Calculated properties

| Compound | Functional | Hirshfeld charge q_Co in reactant 1 [e] | H-H bond length (reacting bond, second reactant) [Å] | Bond order (Mayer) of the second reactant's H-H bond involved in the reaction |
|---|---|---|---|---|
| gas-phase oxidative addition CoCp(CO) + H2 → CoH2Cp(CO) | ωB97X-D3(BJ) | 0.15 | 0.76 | 1.00 |
| formation of CoH₂(CO)₃ from Co(CO)₃ and H₂ by gas-phase oxidative addition | ωB97X-D3(BJ) | 0.06 | 0.76 | 1.00 |